First-principles data

MgCd3SeSTe2 (Pm); HSEsol; theoretical smallest valence-to-conduction band gap at the same k-point: 1.484 eV
RbNaCdSnS4 (I-4); PET-OMAD-S (machine-learned potential); elastic modulus C44: 13.15 GPa; isotropic Poisson ratio (VRH): 0.320; speed of sound (longitudinal, polycrystalline): 3.423 km/s; S-wave velocity of the polycrystalline material: 1.761 km/s; Debye temperature from elastic constants: 195.6 K
MgWS4 (P2/c); LDA; ΔE_f: -0.76 eV atom⁻¹
Ag3SO4F (P-43m), at 16 GPa; HSE06 (remark: without LO-TO splitting); highest phonon wavenumber at q = 0 (without LO–TO splitting): 1161 cm^-1
K2HSeI (P2_1/m); GGA-PBEsol; average electron effective mass: 0.33 m₀
NaIF (I4/mmm); GGA-PBEsol; ΔE_f: -1.68 eV atom⁻¹
Sc3YAl2N6 (P-3m1); r²SCAN (remark: without LO-TO splitting); highest phonon wavenumber at q = 0 (without LO–TO splitting): 721 cm^-1
Mg2Cu2Al (Immm), lattice fixed to that of Mg2Pd2Al; r²SCAN; electron-phonon coupling constant λ: 0.371; electron mean free path (EMFP) at 300 K: 14.69 nm